Computed values

formula; method; remark; result
the gas-phase reaction InCl2(NEtMe) → InHCl2 + MeN=CHMe; ωB97M(2)//PBE0-D3(BJ); not checked against measurements; heat of reaction at 298 K (ΔH, negative if exothermic) 81.1 kJ/mol
gas-phase ligand-exchange reaction RuOF4 + Al(CH3)3 → RuO(CH3)F3 + Al(CH3)2F; CCSD(T)//ωB97X-D3(BJ); not checked against measurements; heat of reaction ΔH at 298 K -253.6 kJ/mol